Computed values

ωB97M-V/C-PCM//B3LYP-D4 predicts that aqueous Si-O scission with the HF/H3O⁺ pair as the etchant (SiF3-OSi(OSiH3)3 cluster for SiO2) (associative route in 1 M pre-associated etchant with 3 extra explicit solvent waters, an alternative to the lowest-lying route located) (remark: this method missed its lab check) has a Gibbs energy barrier at 25 °C (largest rise from the reactants or any minimum reached first) of 57.8 kJ/mol.

ωB97M-V/C-PCM//B3LYP-D4 predicts that the aqueous cleavage of the B-O bond of [B(OH)F2-OSiH3]⁻ (a cluster model of borosilicate glass) by HF with H3O⁺ (3 further explicit waters, etchant at 1 mol/L, its parts already together, dissociative path) (remark: this method missed its lab check) has a Gibbs energy barrier at 25 °C (largest rise from the reactants or any minimum reached first) of 32.7 kJ/mol and a log10 of the Eyring rate per bond in s⁻¹ (25 °C, 1 mol/L of preassociated etchant) of 7.1.

r2SCAN-D4/SMD//B3LYP-D4 predicts that Ga–As bond cleavage in Ga(OH)2(H2O)-AsH2 (a cluster model of GaAs) by OH⁻ in aqueous solution (2 further explicit waters, etchant at 1 mol/L, an alternative to the lowest path found, hydrolysis) (remark: this method missed its lab check; the metal has fewer neighbors than in many solids, so may react far more easily than its film; the metal may hold too few waters; ωB97M-V's barriers on metals are below measured ones) has a Gibbs energy barrier at 25 °C (largest rise from the reactants or any minimum reached first) of 114.1 kJ/mol.

DLPNO-CCSD(T)/CBS//B3LYP-D4 plus ωB97M-V/SMD solvation predicts that Ge–Si bond cleavage in Ge(SiH3)(OH)2-SiH3 (a cluster model of SiGe) by OH⁻ in aqueous solution (explicit solvation by 3 further H2O, 1 mol dm⁻³ etchant, by an associative mechanism) (remark: this method missed its lab check; ωB97M-V's barriers for Ge and SiGe are far above those from measured etch rates) has a Gibbs energy barrier at 25 °C (largest rise from the reactants or any minimum reached first) of 81.8 kJ/mol and a log10 of the Eyring rate per bond in s⁻¹ (25 °C, 1 mol/L of etchant) of -1.5.

LC-ωPBE-D3(BJ)/SMD//B3LYP-D4 gives oxidation by aqueous HO2⁻ of the Si–H bond in silicon modeled as a Si(SiH3)F2–H cluster (microsolvated by 3 additional H2O, etchant at 1 M, multistep oxidative route, not the lowest identified) (remark: this method missed its lab check; rough, as a constrained structure stands in for a saddle) a Gibbs energy barrier at 25 °C (largest rise from the reactants or any minimum reached first) of 89.2 kJ/mol.

r2SCAN-D4/SMD//B3LYP-D4 gives water attack on cluster-modeled SiO2 (Si(OH)3-OSi(OH)3) with Si-O bond rupture in aqueous solution (pure water, 4 explicit water molecules added, via the associative pathway) (remark: this method missed its lab check) a Gibbs energy barrier at 25 °C (largest rise from the reactants or any minimum reached first) of 72.4 kJ/mol and a log10 of the Eyring rate per bond in s⁻¹ (25 °C, in pure water) of 0.1.

ωB97M-V/C-PCM//B3LYP-D4 gives Si nitride Si-N bond cleavage by OH⁻ (Si(OH)3-N(SiH3)2 cluster, aqueous phase) (1 M etchant, 3 more waters treated explicitly, associative channel, distinct from the lowest-lying path found) (remark: this method missed its lab check; ωB97M-V's Si-N barriers are far below those from measured etch rates) a Gibbs energy barrier at 25 °C (largest rise from the reactants or any minimum reached first) of 86.4 kJ/mol.

ωB97M-V/C-PCM//B3LYP-D4 predicts that Ge-Ge bond cleavage by F⁻ in the germanium cluster model Ge(GeH3)2(OH)-GeH3 in water (direct reaction in 1 M etchant without forming an adduct, 3 extra explicit solvent waters) (remark: this method missed its lab check; ωB97M-V's barriers for Ge and SiGe are far above those from measured etch rates) has a Gibbs energy barrier at 25 °C (largest rise from the reactants or any minimum reached first) of 123.1 kJ/mol and a log10 of the Eyring rate per bond in s⁻¹ (25 °C, 1 mol/L of etchant) of -8.8.

ωB97M-V/C-PCM//B3LYP-D4 gives the solution-phase oxidation by HO2⁻ of the Si–Ge linkage in SiH3–GeH3 (a cluster mimicking SiGe, with water as solvent) (stepwise oxidation mechanism, 3 additional explicit waters, etchant concentration 1 mol/L) (remark: this method missed its lab check; ωB97M-V's barriers for Ge and SiGe are far above those from measured etch rates) a Gibbs energy barrier at 25 °C (largest rise from the reactants or any minimum reached first) of 40.4 kJ/mol and a log10 of the Eyring rate per bond in s⁻¹ (25 °C, 1 mol/L of etchant) of 5.7.

r2SCAN-D4/SMD//B3LYP-D4 predicts that the aqueous cleavage of the Si-H bond of Si(SiH3)3-H (a cluster model of silicon) by HF2⁻ with NH4⁺ (3 more waters included explicitly, 1 mol dm⁻³ etchant with its components already associated, proceeds associatively) (remark: this method missed its lab check) has a Gibbs energy barrier at 25 °C (largest rise from the reactants or any minimum reached first) of 82.9 kJ/mol and a log10 of the Eyring rate per bond in s⁻¹ (25 °C, 1 mol/L of preassociated etchant) of -1.7.

r2SCAN-D4/SMD//B3LYP-D4 gives H2PO4⁻-promoted hydrolytic scission of the Si–N bond of the Si3N4 model cluster Si(NH2)3-NH2 in water (explicit solvation by 3 further H2O, 1 mol dm⁻³ etchant, by an associative mechanism) (remark: this method missed its lab check; ωB97M-V's Si-N barriers are far below those from measured etch rates) a Gibbs energy barrier at 25 °C (largest rise from the reactants or any minimum reached first, even off the path) of 75.6 kJ/mol and a log10 of the Eyring rate per bond in s⁻¹ (25 °C, 1 mol/L of etchant) of -0.5.

ωB97M-V/SMD//B3LYP-D4 predicts that the aqueous cleavage of the Ga-P bond of Ga(OH)2(H2O)-PH2 (a cluster model of GaP) by HF (4 further explicit waters, etchant at 1 mol/L, an alternative to the lowest path found, a path on which the metal first binds the new group) (remark: this method missed its lab check; the metal has fewer neighbors than in many solids, so may react far more easily than its film; the metal may hold too few waters; ωB97M-V's barriers on metals are below measured ones) has a Gibbs energy barrier at 25 °C (largest rise from the reactants or any minimum reached first) of 76.0 kJ/mol.

ωB97M-V/SMD//B3LYP-D4 predicts that the aqueous cleavage of the Hf-O bond of Hf(OH)3-OSi(OH)3 (a cluster model of a silicate of Hf) by water (3 further explicit waters, in pure water, hydrolysis) (remark: this method missed its lab check; the metal has fewer neighbors than in many solids, so may react far more easily than its film; the metal may hold too few waters; ωB97M-V's barriers on metals are below measured ones; forms with a further bridge, which can be much lower, were left out) has a Gibbs energy barrier at 25 °C (largest rise from the reactants or any minimum reached first) of 54.5 kJ/mol and a log10 of the Eyring rate per bond in s⁻¹ (25 °C, in pure water) of 3.3.

LC-ωPBE-D3(BJ)/SMD//B3LYP-D4 predicts that the oxidation of the Si-Si linkage in SiH2(OH)-Si(OH)3 (a molecular model of silicon) in aqueous media with H2O2 as the oxidant (stepwise oxidation mechanism, 3 additional explicit waters, etchant concentration 1 mol/L) (remark: this method missed its lab check) has a Gibbs energy barrier at 25 °C (largest rise from the reactants or any minimum reached first) of 102.7 kJ/mol and a log10 of the Eyring rate per bond in s⁻¹ (25 °C, 1 mol/L of etchant) of -5.2.

PBE0-D3(BJ)/SMD//B3LYP-D4 predicts that Ge–O bond cleavage in Ge(OH)2F-OGe(OH)3 (a cluster model of GeO2) by HF2⁻ in aqueous solution (explicit solvation by 3 further H2O, 1 mol dm⁻³ etchant, by an associative mechanism) (remark: this method missed its lab check) has a Gibbs energy barrier at 25 °C (largest rise from the reactants or any minimum reached first) of 39.1 kJ/mol and a log10 of the Eyring rate per bond in s⁻¹ (25 °C, 1 mol/L of etchant) of 5.9.

r2SCAN-D4/SMD//B3LYP-D4 predicts that the aqueous cleavage of the Si-N bond of Si(NH2)3-N(SiH3)2 (a cluster model of silicon nitride) by OH⁻ with N(CH3)4⁺ (3 further explicit waters, etchant at 1 mol/L, its parts already together, associative path) (remark: this method missed its lab check; ωB97M-V's Si-N barriers are far below those from measured etch rates) has a Gibbs energy barrier at 25 °C (largest rise from the reactants or any minimum reached first) of 55.1 kJ/mol and a log10 of the Eyring rate per bond in s⁻¹ (25 °C, 1 mol/L of preassociated etchant) of 3.1.